Calculated properties

ωB97M-V//r2SCAN+rVV10 gives the reaction Hf* + 2 BBr3(g) → [2 B in Hf's place, with 2 Br adsorbed]* + HfBr4(g) at a top Hf atom (originally bonded to 6 O) on clean (-111) facet of m-HfO2 (1.31 nm² cell) (remark: not checked against measurements) a ΔE of the conversion reaction of -5.61 eV. ωB97M-V//r2SCAN+rVV10 predicts that the reaction Zn* + TaF5(g) → [1 Ta in Zn's place, with 3 F adsorbed]* + ZnF2(g) at a top Zn atom (originally bonded to 3 O) on bare wz-ZnO(10-10) (1.34 nm² cell) (remark: not checked against measurements) has a ΔE of the conversion reaction of -0.69 eV. HSE06-D3(BJ)//r2SCAN+rVV10 predicts that the reaction Al* + SiBr4(g) → [1 Si in Al's place, with 1 Br adsorbed]* + AlBr3(g) at a top Al atom (originally bonded to 3 O) on clean α-Al2O3(0001) (1.37 nm² cell) (remark: not checked against measurements) has a ΔE of the conversion reaction of -1.92 eV.